Computed values

r2SCAN run on sinoite (Si2N2O), O antisite on the N site neighboring a Si vacancy defect, ground-state structure at each charge state q (remark: the supercell may bias an open shell's anisotropy; not checked against measurements) finished: lowest principal value of the force dipole tensor at defect charge q = 0 (positive when it dilates the crystal) = -30.9 eV, intermediate eigenvalue of the elastic dipole tensor in charge state 0 (positive for lattice expansion) = -4.2 eV, highest principal component of the elastic dipole tensor, P_max (charge state 0, positive for expansion of the host) = 4.8 eV
optB88-vdW//r²SCAN+rVV10 run on amorphous SiO2 with 4.1 OH/nm², HfCl4 adsorbed on a full inhibitor layer of butanoic acid (bound by nPrCOOH + OH* → C4H7O2* + H2O; 3.4 per nm²), in-plane cell area 1.45 nm² (remark: not checked against measurements; one patch of a glass that a learned potential made; the slab has a lower form) finished: energy change on adsorption of the intact molecule (negative if bound) = -1.67 eV
LAK with a full core hole on r²SCAN geometries run on amorphous InGaZnO4 quenched at 270 K/ps, O atom (neighbours Ga at 1.86 Å (which has 5 O), Zn at 1.94 Å (4 O), In at 2.13 Å (5 O); 2.62 Å from the defect) at an O vacancy (charge 0; the missing O was bonded to 2 Ga and 1 Zn; nearest metals Zn at 1.6 Å, Ga at 1.8 Å, Ga at 1.8 Å, Zn at 3.2 Å and In at 3.4 Å) (remark: such values missed their lab check; a learned potential made the glass) finished: oxygen K-edge absorption threshold shift ΔE relative to the same atom in the absence of the defect = -0.45 eV, E_centroid(with defect) − E_centroid(without defect) for the same atom's O K-edge absorption = -0.19 eV
r2SCAN run on Cu replacing Si at the coincidence heterointerface of the tetragonal polymorph of MoSi2, (110) face, and the Ti-terminated (111) face of TiN, preferred site, area per solute 0.71 nm², surface cell ratio 4:9, relative rotation 0.1°, residual TiN strain 0.9% / 0.6% (remark: an idealized interface, with no sites tried inside the TiN) finished: minimum Cu-Si distance from the solute = 2.46 Å, minimum Cu-Ti distance from the solute = 2.62 Å, minimum Cu-Mo distance from the solute = 2.67 Å, net Bader charge of the Cu solute = -0.45 e, atomic magnetic moment of the Cu solute, Hirshfeld partitioning = 0.00 μB, Cu solute Voronoi volume = 14.0 Å³
r2SCAN run on zincblende GaN with 25% Er cation substitution, stress-free, Ga36Er12N48 SQS supercell, one configuration (remark: not checked against measurements) finished: lattice parameter a = 4.674 Å
LC-ωPBE-D3(BJ)/SMD//B3LYP-D4 with no outer waters and a literature proton hydration energy run on the aqueous half-reaction [VOF2(H2O)3]⁺ + e⁻ ⇌ [VOF2(H2O)3] (remark: the same calculation in ωB97M-V/SMD missed its lab check; the method's mean absolute error on like measurements is 0.44 V) finished: standard electrode potential relative to the standard hydrogen electrode (SHE) = 1.67 V
r²SCAN+rVV10 run on tetragonal (P42/nmc) ZrO2 with Y on 6.25% of the cation sites, Ti on 3.12% of the cation sites and compensating vacancies on 1.56% of the O sites, stress-free, one quasi-random Zr29Y2TiO63 cell (remark: this method missed its lab check) finished: average clamped static dielectric constant = 37.6, minimum principal value of the static relative permittivity tensor at fixed strain = 21.5, middle eigenvalue of the static dielectric tensor at fixed strain = 41.9, maximum principal static dielectric constant, strain-clamped = 49.3
LAK on r²SCAN geometries run on amorphous indium gallium zinc oxide with an atomic ratio of In:Ga:Zn = 10:1:1, O atom (bonded to 3 In; 3.52 Å from the defect) at an O vacancy holding one H (charge -1; as H on metal; the missing O was bonded to 4 In; nearest metals In at 1.7 Å, In at 1.9 Å, In at 2.2 Å, In at 3.1 Å and In at 3.7 Å) (remark: such values missed their lab check; a learned potential made the glass; it may ionize in a larger cell; metals trap two of the electrons, and in HSE06 such forms are almost never as stable as charge +1) finished: ¹⁷O C_Q = 4.10 MHz